Calculated properties

Q: What does r2SCAN+rVV10 give for the band of the C-C stretch of CH3 bonded to C (one mode per cell) at the reacting site before the step O-H* + O-ZnEt* → (O)2Zn* + C2H6 (earlier: ZnEt2 binds at O-H and loses Et as C2H6) on amorphous InGaZnO$_{4}$ with 6.9 OH/nm² (cell covering 1.2 square nanometres) (remark: one small patch, and a learned potential made the glass)?
A: The average length of the bonds undergoing the stretching vibration is 1.531 angstrom, the Cartesian spring constant between the bonded atoms along the internuclear axis is 17.9 eV/Å² and the share of the assigned vibration in the band is 71 %.

Task: estimate the rev-vdW-DF2 result for the band of the C-H stretch of CH3 bonded to N (the 4th highest in wavenumber of 4 such; one mode per cell) at the reacting site after the step Ti(NMe2)4 → Ti(NMe2)3* + NMe2* on bare Ru(0001) (1.0 nm² cell) (remark: the product may have lower forms).
Answer: average length of the bonds undergoing the stretching vibration 1.121 angstrom